Simulation summary

zinc-blende CdTe, P_i
functional: hybrid DFT (HSE06)
distance from the P atom to its nearest neighbour, Te (charge +3): 2.55 Å
distance from the P atom to its nearest neighbour, Cd (charge +1): 2.47 Å
distance from the P atom to its nearest neighbour, Te (charge 0): 2.45 Å
distance from the P atom to its nearest neighbour, Cd (charge -1): 2.46 Å